gaseous IrCp(vtms)(CO), name: carbonyl(cyclopentadienyl)(vinyltrimethylsilane)iridium / ωB97M-V//ωB97X-D3(BJ) (remark: not checked against measurements) / first vertical ionization energy 7.51 eV / adiabatic ionization energy 6.87 eV
Hf0.5Zr0.5O2/SiO2 on Si(001), Si dangling bond (backed by three Si) (charge -1; 0.2 Å into the Si from the Si/SiO2 interface at the channel's upper face; nearest its centre are Si at 0.0 Å, Si at 2.4 Å and Si at 2.4 Å) in a stack / PBEsol on HSE06 geometries (remark: atoms' shifts narrowly missed their lab check; one small model of the interface) / defect-induced initial-state Si 2p binding-energy shift averaged over 2 atoms 3.9 Å from the defect center -0.33 eV / defect-induced initial-state Si 2p binding-energy shift averaged over 2 atoms 4.0 Å from the defect center -0.33 eV / defect-induced initial-state O 1s core-level shift for one atom 4.0 Å from the defect center -0.30 eV / defect-induced initial-state O 1s core-level shift for one atom 4.1 Å from the defect center -0.17 eV / defect-induced initial-state O 1s core-level shift for one atom 4.2 Å from the defect center -0.30 eV / defect-induced initial-state Si 2p binding-energy shift averaged over 2 atoms 4.2 Å from the defect center -0.27 eV
the reaction Ni(CH2CHCH2)2* → Ni(CH2CHCH2)(CH2CHCH)* + H* on Ni/Si-terminated NiSi(111) precovered with 5.2 Cl per nm², 1.16 nm² cell / r²SCAN+rVV10//rev-vdW-DF2 (remark: the same calculation in rev-vdW-DF2 missed its lab check on clean surfaces' barriers; the barrier may be too high, as the path starts above the reactants' lowest state; the layer rearranges into a higher form than its reference, and a lower one may exist; the search may have missed a lower arrangement of the layer) / TS energy vs. gas-phase reactant -0.69 eV
single W adatom on Mo(110) with Zn in a quarter of its top layer / PBEsol (remark: the same calculation in r2SCAN+rVV10 missed its lab check on metal adatoms; the added element's arrangement is assumed) / adsorption energy relative to the free atom (negative = bound) -7.245 eV
YAl3N4 (Cm), interstitial Ar, an ordered alloy / HSE06 (remark: the guest may have taken a host atom's site; this charge state isn't settled) / dNN(Ar–Al) at q = +3 2.73 Å
rutile titanium(IV) oxide (P42/mnm), Pd at the Ti position, charge +1, spin 1/2, about C1 symmetry, nucleus: Ti with 6 O at 1.82 to 2.19 Å, 2.19 Å from the atom with the most spin / DD-PBE0 on HSE06 geometries (remark: not checked against measurements; a lower, rearranged state exists) / CQ(⁴⁷Ti) -17.8 MHz
Ge(110), with one H on each top Ge atom, etch step (*Ge)(*GeH)2GeH + N2O(g) → (*Ge)(*GeH)GeH-O-*GeH + N2(g) (N2O inserting O into the Ge-Ge chain bond), 1.36 nm² cell / RPBE//r²SCAN+rVV10 (remark: not checked against measurements) / reactant adsorption energy (negative if bound) 0.06 eV / ΣE(isolated products) − ΣE(isolated reactants) -1.83 eV
hydroxylated (0001) surface of α-Al2O3 with a bridging OH density of 15.3 nm⁻², C atom (bonded to 3 H and C; one of 2 alike) of intact adsorbed Mg(EtCp)2, adsorption density 0.73 nm⁻² / HSE06 ΔSCF on r²SCAN+rVV10 geometries (remark: its lab check passed, but had no case like this; partly dissociated, with a bond stretched by over 18%) / C 1s core-level binding energy (CLBE, from the surface's pre-adsorption vacuum level, aligned to one measured peak) 288.18 eV
Pmc21 MgZnO2 doped with 1.3×10^21 cm^-3 Sb on Mg sites (6.25% substitution), ordered alloy, charge-neutral dopants repeated periodically, cell at the pristine-host r2SCAN lattice, dopant site symmetry m (Cs), spin-orbit omitted / TASK on r²SCAN geometries (remark: the same calculation in HSE06 missed its lab check; another form is close in energy, and other methods may prefer it; the mass is rough, as the band is strongly mixed) / conduction-electron optical mass m_opt 0.883 m_e / unscreened plasma energy ħω_p 1.44 eV
otherwise clean InSb(110), reaction PH3(g) + Cl* → PH2* + HCl(g) (exchange with a surface group; the molecule's H atom bonds to the surface group's Cl atom, and the rest of the molecule stays on the surface) at a surface In atom, a neighbouring Sb bears H, 1.80 nm² cell / ωB97M-V//r²SCAN+rVV10 (remark: not checked against measurements; the barrier may be largely the molecule's release from another site; the saddle may be that of another motion) / activation energy from the adsorbed state 1.36 eV / energy of the transition state above the separated reactants 0.49 eV / reverse barrier height with respect to the products in their adsorbed state -0.07 eV / overall reaction barrier, maximum energy rise from any state to a subsequent state, including product desorption 1.90 eV
gaseous TaClBr2, name: dibromochlorotantalum / binary-encounter-Bethe (BEB) theory on G0W0 levels//ωB97X-D3(BJ) (remark: not checked against measurements; a ground state's spin is unsure) / total electron impact ionisation cross-section at 8 eV 0.0619 Å² / total electron impact ionisation cross-section at 10 eV 0.428 Å² / total electron impact ionisation cross-section at 12 eV 1.14 Å² / total electron impact ionisation cross-section at 15 eV 4.01 Å² / total electron impact ionisation cross-section at 20 eV 8.42 Å² / total electron impact ionisation cross-section at 30 eV 13.5 Å²
gaseous BMe2(NiPr2), name: (diisopropylamino)dimethylborane / G0W0@ωB97X-D3(BJ)//ωB97X-D3(BJ) / binding energy of occupied level 1 counted down from the HOMO, degenerate levels counted once 9.0 eV / binding energy of occupied level 2 counted down from the HOMO, degenerate levels counted once 10.6 eV / binding energy of occupied level 3 counted down from the HOMO, degenerate levels counted once 11.3 eV / binding energy of occupied level 4 counted down from the HOMO, degenerate levels counted once 11.8 eV / binding energy of occupied level 5 counted down from the HOMO, degenerate levels counted once 12.2 eV / binding energy of occupied level 6 counted down from the HOMO, degenerate levels counted once 12.4 eV
the reaction Ru(cymene)(tmm)* + O* → Ru(cyclo[C(CH(CH3)2)CHCHC(CH2)CHCH])(tmm)* + OH* on Ru(0001) precovered with 7.5 O per nm², 1.59 nm² cell, cymene: p-cymene, tmm: trimethylenemethane / rev-vdW-DF2 (remark: this method missed its lab check on clean surfaces' barriers; the clean surface's cell may differ in width) / ETS(covered) − ETS(clean), both relative to the gas phase 1.03 eV
Sr/Zr co-substituted wurtzite GaN with cation-site fractions of 25% Sr and 25% Zr, zero pressure, single Ga24Sr12Zr12N48 SQS realization, uniform (no nucleation or domain walls) switching through the layered hexagonal structure / HSE06 on r²SCAN+rVV10 geometries (remark: not checked against measurements) / ferroelectric switching barrier 196.2 meV per formula unit
wet-etch acid hydrolysis of the Si-C bond of Si(OH)3-CF3 by H3O⁺ in water (cluster model of a low-κ film as made or after plasma), 3 additional explicit water molecules, 1 M etchant, associative mechanism / ωB97M-V/SMD//B3LYP-D4 (remark: this method missed its lab check; the change with temperature is unreliable; probably too high, as the hydronium must stay beside the bond) / overall free-energy barrier ΔG‡ (80 °C, largest climb from the reactants or any earlier minimum) 159.2 kJ/mol / base-10 logarithm of the per-bond Eyring rate in s⁻¹ at 80 °C and an etchant concentration of 1 mol L⁻¹ -10.7 / overall free-energy barrier ΔG‡ (160 °C, largest climb from the reactants or any earlier minimum) 177.8 kJ/mol / base-10 logarithm of the per-bond Eyring rate in s⁻¹ at 160 °C and an etchant concentration of 1 mol L⁻¹ -8.5
clean Co(0001) surface, Si atom (bonded to 2 H and 2 I) of intact adsorbed SiH2I2, adsorption density 1.19 nm⁻² / r²SCAN ΔSCF on r²SCAN+rVV10 geometries (remark: its lab check passed, but had no case like this; at best metastable, as a reacted form is lower) / Si 2p3/2 binding energy (referenced to the Fermi level, calibrated to one measured line) 100.69 eV